Calculated properties

Fm-3m HoAs(100) on Immm Na2PtO2(001) by r²SCAN+rVV10 with HSE06 band edges (remark: this method failed a lab check: a barrier's change between two metals on one substrate; 4f levels left out) -> n-SBH 1.58 eV, p-SBH 1.60 eV
P63/mmc Ti2InN(0001) on Fm-3m ThO2(111), fit 2 by r²SCAN+rVV10 with HSE06 band edges (remark: this method failed a lab check: a barrier's change between two metals on one substrate) -> n-SBH 1.36 eV, p-SBH 4.68 eV
Bi₂Ru₂O₇(111) on HfS₂(0001) by r²SCAN+rVV10 with HSE06 band edges (remark: this method failed a lab check: a barrier's change between two metals on one substrate) -> n-SBH 0.242 eV, p-SBH 1.60 eV
CuTe(001) on rhombohedral GeTe(11-20) by r²SCAN+rVV10 with HSE06 band edges (remark: this method failed a lab check: a barrier's change between two metals on one substrate) -> n-SBH 0.760 eV
TiN/ZnS(001) contact by r²SCAN with HSE06 band edges (remark: this method failed a lab check: a barrier's change between two contacts on one III–V crystal; this method failed a lab check: a barrier's change between two nitrides or other such compounds on Si or Ge) -> n-SBH 1.32 eV, p-SBH 2.04 eV
Ni(111) on ZnGeO₃(0001) by r²SCAN+rVV10 with HSE06 band edges (remark: this method failed a lab check: a barrier's change between two metals on one substrate) -> n-SBH 1.45 eV, p-SBH 3.01 eV
P-6m2 WN(0001) on I-42d CuGaSe2(103) by r²SCAN+rVV10 with HSE06 band edges (remark: this method failed a lab check: a barrier's change between two metals on one substrate) -> n-SBH 0.858 eV, p-SBH 0.506 eV
P63/mmc PtSn(10-11) on P-4m2 InGaSb2(001) [zincblende (100)] by r²SCAN+rVV10 with HSE06 band edges (remark: this method failed a lab check: a barrier's change between two metals on one substrate) -> n-SBH -0.00786 eV, p-SBH 0.120 eV
W₂C(101) on RbDyO₂(0001) by r²SCAN+rVV10 with HSE06 band edges (remark: this method failed a lab check: a barrier's change between two metals on one substrate; 4f levels left out) -> n-SBH 4.30 eV, p-SBH 0.738 eV
Ho/CdS(10-10) contact by r²SCAN with HSE06 band edges (remark: this method failed a lab check: a barrier's change between two contacts on one III–V crystal; this method failed a lab check: a barrier's change between two nitrides or other such compounds on Si or Ge; 4f levels left out) -> n-SBH -0.250 eV, p-SBH 2.41 eV
Sb(0001) coating on BaO-ended BaTiO₃(001) (cubic perovskite structure) by r²SCAN+rVV10 with HSE06 band edges -> n-SBH 2.40 eV
Cu(001) on YAlO3(100) (orthorhombic perovskite structure) by r²SCAN+rVV10 with HSE06 band edges -> n-SBH 3.20 eV
Ti(10-11) on InS(101) by r²SCAN+rVV10 with HSE06 band edges (remark: this method failed a lab check: a barrier's change between two metals on one substrate) -> n-SBH 0.735 eV, p-SBH 1.15 eV
HfMo₂(111) on MnTiO₃(0001) by r²SCAN+rVV10 with HSE06 band edges (remark: this method failed a lab check: a barrier's change between two metals on one substrate) -> n-SBH 0.685 eV, p-SBH 2.67 eV
Pmmn CuTe(001) on Pnna GeAsSe(001) by r²SCAN+rVV10 with HSE06 band edges (remark: this method failed a lab check: a barrier's change between two metals on one substrate) -> n-SBH 1.04 eV, p-SBH 1.24 eV
Co₂AlSi₂(01-11) on CaPtF₆(01-12) by r²SCAN+rVV10 with HSE06 band edges (remark: this method failed a lab check: a barrier's change between two metals on one substrate) -> n-SBH 1.41 eV, p-SBH 3.24 eV
ThP(100) on cubic BN(100) by r²SCAN+rVV10 with HSE06 band edges (remark: this method failed a lab check: a barrier's change between two metals on one substrate) -> n-SBH 2.52 eV, p-SBH 3.27 eV
Ni₂Si/GaSb(001) contact by r²SCAN with HSE06 band edges (remark: this method failed a lab check: a barrier's change between two contacts on one III–V crystal; this method failed a lab check: a barrier's change between two nitrides or other such compounds on Si or Ge) -> n-SBH 0.434 eV, p-SBH 0.103 eV
ScNi₂(110) on LaYO₃(100) by r²SCAN+rVV10 with HSE06 band edges (remark: this method failed a lab check: a barrier's change between two metals on one substrate) -> n-SBH 2.39 eV, p-SBH 3.97 eV
HfSi2 on Ge(001) by r²SCAN with HSE06 band edges -> n-SBH 0.460 eV, p-SBH 0.192 eV
Fm-3m Al(111) on P63/m Sr3GaN3(0001) by r²SCAN+rVV10 with HSE06 band edges (remark: this method failed a lab check: a barrier's change between two metals on one substrate) -> n-SBH -0.358 eV, p-SBH 1.78 eV
HfH₂(101) on Ar(111), lattice match 4 by r²SCAN+rVV10 with HSE06 band edges (remark: this method failed a lab check: a barrier's change between two metals on one substrate) -> n-SBH 3.01 eV, p-SBH 7.41 eV
TiN(100) on CsF(100) by r²SCAN+rVV10 with HSE06 band edges (remark: this method failed a lab check: a barrier's change between two metals on one substrate) -> n-SBH 0.317 eV, p-SBH 7.03 eV
La/Ge(110) contact by r²SCAN with HSE06 band edges -> n-SBH 0.662 eV, p-SBH -0.00895 eV
Al(100) on Ba₂SnO₄(001), lattice match 2 by r²SCAN+rVV10 with HSE06 band edges (remark: this method failed a lab check: a barrier's change between two metals on one substrate) -> n-SBH 0.0831 eV, p-SBH 4.34 eV
Y₂BiO₂(101) on Al₄C₃(0001) by r²SCAN+rVV10 with HSE06 band edges (remark: this method failed a lab check: a barrier's change between two metals on one substrate) -> n-SBH 0.197 eV, p-SBH 1.95 eV
TmAu(111) on rhombohedral Al₂O₃(0001) by r²SCAN+rVV10 with HSE06 band edges (remark: this method failed a lab check: a barrier's change between two metals on one substrate; 4f levels left out) -> n-SBH 2.88 eV, p-SBH 5.32 eV
I41/amd YSi2(001) on C2/m Al2O3(100) by r²SCAN+rVV10 with HSE06 band edges (remark: this method failed a lab check: a barrier's change between two metals on one substrate) -> n-SBH 2.80 eV, p-SBH 3.84 eV
HfSi₂(010) on rhombohedral Ga₂O₃(01-12) by r²SCAN+rVV10 with HSE06 band edges (remark: this method failed a lab check: a barrier's change between two metals on one substrate) -> n-SBH 0.944 eV, p-SBH 3.69 eV
Fm-3m TiC(100) on R-3m Ca2PI(10-14) by r²SCAN+rVV10 with HSE06 band edges (remark: this method failed a lab check: a barrier's change between two metals on one substrate) -> n-SBH 0.00908 eV, p-SBH 2.32 eV
monolayer WSSe (S side down) on IrO2(110) by r²SCAN+rVV10 with HSE06 band edges (remark: this method failed a lab check: a barrier's change between two contacts, against spectra) -> n-SBH 1.26 eV, p-SBH 0.673 eV
In(101) coating on Y₂Si₂O₇(111) (thortveitite structure) by r²SCAN+rVV10 with HSE06 band edges -> n-SBH 2.09 eV